Calculated properties

compound, case, method, remark, peak cross-section of the O K-edge absorption (the only peak) [Mb]
low-density non-crystalline InGaZnO₄ (mass density 5.24 g/cm³), "O atom (neighbours Ga at 1.83 Å (which has 4 O), Ga at 1.85 Å (4 O), Zn at 1.94 Å (4 O)), non-defective cell, melt-quench realization 6, spectrum broadened by 1 eV, photon energies calibrated using the experimental ZnO peak", r2SCAN with half a core hole, not checked against measurements; a learned potential made the glass, 1.38